{"compound": "Rb2AgAuH6 (100)", "space_group": "I4/mmm, tetragonal", "system": "11.7 Å thick film", "method": "r2SCAN", "E_vac − E_VBM [eV]": 4.65}
{"compound": "InAl2As3 (010)", "space_group": "Pmn2_1, orthorhombic", "system": "12.4 Å thick film", "method": "HLE17", "E_vac − E_VBM [eV]": 6.22}
{"compound": "lithium sulfide (11-20)", "space_group": "P6_3/mmc, hexagonal", "system": "7.8 Å thick film", "method": "LDA", "E_vac − E_VBM [eV]": 5.25}
{"compound": "ordered Sc0.6In0.2Ga0.2N (010)", "space_group": "Imm2, orthorhombic", "system": "4.5 Å thick film", "method": "HISS", "E_vac − E_VBM [eV]": 4.88}
{"compound": "ordered ZnSe0.5Te0.5 (010)", "space_group": "Cm, monoclinic", "system": "10.4 Å thick film", "method": "r2SCAN+D4", "E_vac − E_VBM [eV]": 5.67}
{"compound": "LiO2Cl", "space_group": "P4_2/ncm, tetragonal", "system": "atomically thin sheet, 1L nanosheet", "method": "HSE12s", "E_vac − E_VBM [eV]": 6.42}
{"compound": "Mg2PbS3", "system": "(11-20) film, about 8 Å thick (on the ordered crystal's own axes)", "method": "optB86b-vdW", "E_vac − E_VBM [eV]": 4.95}
{"compound": "BaCoO3", "space_group": "Cmcm", "system": "(010) surface, 9.6 Å film", "method": "HSE06", "E_vac − E_VBM [eV]": 5.15}
{"compound": "Sr3SeTe2 (001)", "space_group": "Immm, orthorhombic", "system": "13.8 Å thick film", "method": "r2SCAN", "E_vac − E_VBM [eV]": 4.49}
{"compound": "K2UF6", "space_group": "P-62m", "system": "(10-10) surface, 11.3 Å film", "method": "PBEsol", "E_vac − E_VBM [eV]": 2.79}
{"compound": "ordered HgSe0.2Te0.8 (100)", "space_group": "I-4, tetragonal", "system": "5.1 Å thick film", "method": "r2SCAN", "E_vac − E_VBM [eV]": 5.44}
{"compound": "CaBe2P2 (10-11)", "space_group": "P-3m1, trigonal", "system": "8.7 Å thick film", "method": "r2SCAN", "E_vac − E_VBM [eV]": 4.01}